r2SCAN+rVV10 with HSE06 band edges predicts that a cubic Li₂O(111)/cubic HfO₂(111) junction has a valence band offset ΔE_v (positive if lower in HfO₂) of 3.03 eV and a conduction band offset ΔE_c (positive if lower in HfO₂) of 4.27 eV.
r2SCAN+rVV10 with HSE06 band edges gives a monoclinic PrCuS₂(001)/tetragonal CuGaS₂(101) junction (remark: 4f levels left out) a valence band offset ΔE_v (positive if lower in CuGaS₂) of -0.509 eV and a conduction band offset ΔE_c (positive if lower in CuGaS₂) of -0.636 eV.